## α-cristobalite SiO2(101) slab bearing 4.9 single silanols (≡Si-OH) per square nanometer of surface, band of the bend of OH bonded to Si (the higher in wavenumber of 2 such; one mode per cell) at the reacting site after the step O-H* + Hf(OMe)4 → O-Hf(OMe)3* + MeOH, 1.6 nm² cell
PBEsol results
remark: not checked against measurements; the product may have lower forms
integrated IR absorption intensity per cell, polarised along the surface normal: 3.8 km/mol